{"formula": "ZnCl2", "sg": "P42/nmc", "xc": "r²SCAN+rVV10//rev-vdW-DF2", "remark": "not checked against measurements; has imaginary modes", "heat of formation [eV/atom]": -1.43, "observed": "ZnCl2 (phase not stated): formation enthalpy -416 kJ/mol (298 K)"}